At the r²SCAN+rVV10 level, Ca3Mg4Sn4 (Immm) shows a ρ of 3.99 g/cm³, an energy relative to competing phases of 11 meV per atom, a cohesion energy of 3.10 eV per atom and a DOS at the Fermi level of 0.14 per eV per atom.

At the r2SCAN level, CrGe2 (P6222) (NM calculation) shows an E_f of 0.25 eV per atom.

At the r²SCAN+rVV10 level, Ba3P14 (P21/c) shows a ρ of 3.30 g/cm³, an energy relative to competing phases of -7 meV per atom and a cohesion energy of 3.94 eV per atom.

At the r2SCAN level, MoP4 (C2/c) shows a ρ of 4.49 g/cm³, a cohesion energy of 4.23 eV per atom and a DOS at the Fermi level of 0.06 per eV per atom.